Computed values

Crystal; Space group; Case; Method; Remark; Isotropic ⁴⁷Ti hyperfine coupling a [MHz]; Axial ⁴⁷Ti hyperfine coupling b (A∥ = a + 2b) [MHz]
rutile TiO2; P42/mnm; Mg on Ti's site, charge -1, spin 1/2, about Cs symmetry, nucleus: Ti with 6 O at 1.91 to 2.02 Å, 4.54 Å from the atom with the most spin, mean of 2 alike; r2SCAN on HSE06 geometries; "this charge is never the stable one; in a test radical the isotropic part was over 25% off the all-electron value"; -0.25; -0.19